r²SCAN gives monoclinic ZrNb3Cr2Mn6 (Cm, #8) a bulk modulus B0 of 106 GPa.